Simulation summary

According to RPBE on rescaled rev-vdW-DF2 geometries, O in-diffusion at θ-CuAl2(001) (Al termination) (most weakly bound O adatom at a coverage of 5.5 atoms/nm² (4 per cell), the rest remaining adsorbed, from its most stable surface site to its most stable subsurface site within 2.15 Å of the surface) (remark: not checked against measurements) has an overall activation energy (no ZPE) of 1.87 eV. According to r2SCAN+rVV10//rev-vdW-DF2, the surface reaction AlH2I_ads → AlHI_ads + H_ads on NiAl(110), Al/Ni termination (remark: this method puts whole depositions too far uphill) has a reaction energy at infinite separation of the adsorbed species of -0.32 eV. According to r2SCAN-D4//ωB97X-D3(BJ), the gas-phase dissociative ionization e⁻ + WHF2 → WF2 + H⁺ + 2 e⁻ (remark: not checked against measurements; a ground state's spin is unsure) has a thermochemical onset at 0 K of 16.54 eV. According to PBE0-D3(BJ)//ωB97X-D3(BJ), the gas-phase dissociative electron attachment e⁻ + TiCpMe2 → TiMe2 + Cp⁻ (remark: not checked against measurements) has a thermochemical onset at 0 K of 2.31 eV. According to r2SCAN+rVV10, zinc blende AlN with Sc on 50% of the cation sites (stress-free, one quasi-random Al24Sc24N48 cell) (remark: not checked against measurements) has an energy referenced to the wurtzite polymorph of 151.9 meV per formula unit. At the harmonic transition-state theory on optB88-vdW//rev-vdW-DF2 level, the formation of Mo((CH3)3CN)* and O* from MoO((CH3)3CN)* on the (321) surface of molybdenum (remark: the same calculation in rev-vdW-DF2 missed its lab check on barriers) shows a log10(k_f/s⁻¹) at 200 °C of 3.7, a log10(k_f/s⁻¹) at 300 °C of 5.4, a log10(k_f/s⁻¹) at 400 °C of 6.6 and a log10 of the reverse rate coefficient in s⁻¹ per surface site at 300 °C, for unit coverages of the reacting species of 6.0. At the DFT-LDA level, wz-AlN:Ca,Si with 4.17% Ca and 4.17% Si as percentages of all cation sites (zero pressure, one Al44Ca2Si2N48 SQS) (remark: not checked against measurements) shows a unit-cell parameter a of 3.106 Å and a unit-cell parameter c of 4.968 Å. According to HSE06 hybrid DFT, P at the O position in InGaZnO4 (P2/m) (Ga and Zn ordered in rows, charge +2, spin 1/2, on the O site with 2 Ga and 2 Zn at a mean 2.03 Å, about C1 symmetry, nucleus: Ga with 4 O at 1.85 to 2.18 Å and 1 P at 2.32 Å, 2.32 Å from the atom with the most spin) (remark: this charge is never the stable one; the isotropic part lacks core polarization) has a ⁶⁹Ga principal hyperfine coupling constant (smallest in magnitude) of 10.3 MHz, an intermediate-magnitude principal value of the ⁶⁹Ga hyperfine tensor of 11.5 MHz and a largest-magnitude principal value of the ⁶⁹Ga hyperfine tensor of 36.5 MHz.